First-principles data

Crystal	Symmetry	System	Functional	Remark	Result
iridium dioxide (IrO$_2$)	P4$_2$/mnm	vacancy-assisted Ag migration, on Ir's site, paired with a vacancy of Ir, rich limits set by the pure elements or spontaneous vacancies, ignoring other compounds	DFT-r2SCAN	this method missed its lab check; a structure wasn't relaxed in its final electronic state; diffusion in real samples may be far faster	Ir-rich activation energy for diffusion via equilibrium vacancies 8.45 eV; O-rich activation energy for diffusion via equilibrium vacancies 5.59 eV
non-crystalline In-Ga oxide of metal composition In:Ga = 1:2	-	O atom (bonded to 3 In and 1 Ga at 1.98 to 2.50 Å), defect-free, quenched sample 7	DFT-r2SCAN	such values missed their lab check; a learned potential made the glass	nuclear quadrupole coupling constant C_Q of ¹⁷O 3.97 MHz; quadrupolar asymmetry 0.57
Pt	Fm-3m	free-standing 0.68 nm thick (111) film, 3 atomic layers, with 7.5 N atoms/nm² adsorbed in an ordered layer on the top face	PBEsol + non-self-consistent spin-orbit coupling	-	Fermi-level DOS normalized per conductor atom 1.27 states/(eV atom)
oxygen vacancy in amorphous In–Ga–Zn–O (In:Ga:Zn = 3:2:1)	-	mean over 4 sites with 2 In + 2 Ga around the O site	DFT-HSE06	a learned potential made the glass; not checked against measurements; the RPA puts such levels lower in energy; some of its traps are shallow in r2SCAN, and may ionise in a larger cell; at some sites another trap is over 1 eV lower	(0/+2) level's depth below the conduction band minimum -0.34 eV